Calculated properties

r²SCAN+rVV10//rev-vdW-DF2 run on CH₃CHC* dissociating to CH₂CHC* + H* on Al/Cu-terminated θ-CuAl₂(101) (remark: not checked against measurements) finished: reaction energy (each species adsorbed separately) = 0.06 eV
RPBE//rev-vdW-DF2 run on the reaction AlClF2* → AlClF* + F* on Al-terminated Ni2Al3(10-11) (remark: this method puts whole depositions too far uphill) finished: reaction energy (each species adsorbed separately) = 0.26 eV
rev-vdW-DF2//r²SCAN+rVV10 run on (110)-oriented silicon in which every top surface atom carries one H atom, etch step (*Si)Si(OH)3 + H2O(g) + H2O(g) → *SiH + H2O(g) + Si(OH)4(g) (H2O breaking the last Si-Si back bond, with a second H2O as the proton's relay; once the site has reacted with 2 H2O), supercell cross-section 1.25 nm² (remark: not checked against measurements; may include the relief of strain in an etched pit) finished: reaction energy (from the separated reactants to the separated products) = -2.32 eV, reaction energy (from the separated reactants to the adsorbed products, before desorption) = -3.01 eV, desorption energy of both gaseous products = 0.69 eV
rev-vdW-DF2 run on RuH₂(PF₃)* dissociation to RuH(PF₃)* + H* on the RuAl(110) surface exposing both Al and Ru (remark: this method puts whole depositions too far uphill; a ligand is bound by another atom than usual) finished: reaction energy (each species adsorbed separately) = -0.37 eV
r²SCAN+rVV10//rev-vdW-DF2 run on the reaction Ir(CH2CHCHCH2)(Cp)* + O* → Ir(CH2CHCHCH)(Cp)* + OH* on Ir(100) (remark: this method puts whole depositions too far uphill) finished: reaction energy (each species adsorbed separately) = -4.12 eV
r²SCAN on r²SCAN+rVV10 geometries run on glassy As₂Se₃, reaction As-Se + HCl → As-Cl + H-Se of one molecule with one As-Se bond, for cleavage of one 2.42 Å bond selected for a low transition-state energy, where the attacked As has 3 Se neighbors and the departing Se has 2 As neighbors, with an As–Se–As angle of 105° (remark: the same calculation in r2SCAN+rVV10 missed its lab check on reaction energies; a learned potential made the glass; the attacked bond doesn't fully break) finished: reaction energy (from the free gas and the empty glass, negative if favourable) = 0.37 eV
RPBE//rev-vdW-DF2 run on elementary step N₂H₄* → NH₂NH* + H* on PF₃-covered Rh(111) with 3.0 preadsorbed PF₃ per nm², cell cross-section 1.01 nm^2 (remark: not checked against measurements) finished: reaction energy (each species adsorbed separately) = -0.12 eV
RPBE//rev-vdW-DF2 run on SiHOC(CH₃)(CHC(CH₃)(O))* → SiH* + acac* on Ru(101̄1), acac: acetylacetonate (remark: not checked against measurements) finished: reaction energy (each species adsorbed separately) = -0.68 eV
RPBE//rev-vdW-DF2 run on reaction Si2H6* → 2 SiH3* on Ni/Si-terminated NiSi(010) (axes b < a < c) (remark: not checked against measurements; an adsorbate has partly split; a pose with a barely broken bond is lower) finished: reaction energy (each species adsorbed separately) = -0.37 eV
RPBE//rev-vdW-DF2 run on CH₃CNHCH₂* dissociation to CH₃CNHCH* + H* on the CoSi₂(110) surface exposing both Co and Si (remark: not checked against measurements) finished: reaction energy (each species adsorbed separately) = 0.27 eV
PBE0-D3(BJ) on r²SCAN+rVV10 geometries run on glassy Si₂N₂O, reaction Si-N + CH3OH → Si-OCH3 + H-N of one molecule with one Si-N bond, one representative 1.69 Å bond, attacked Si coordinated by 1 O and 3 N, leaving N by 3 Si at 90° and 156° to that bond (remark: the same calculation in r2SCAN+rVV10 missed its lab check on reaction energies; a learned potential made the glass; other bonds change too; the attacked bond doesn't fully break) finished: reaction energy (from the free gas and the empty glass, negative if favourable) = 2.50 eV
RPBE//rev-vdW-DF2 run on conversion of Ta(NH₃)I* to Ta(NH₂)(HI)* on N-terminated ε-TaN(101̄1) (remark: this method puts whole depositions too far uphill) finished: reaction energy (each species adsorbed separately) = 1.41 eV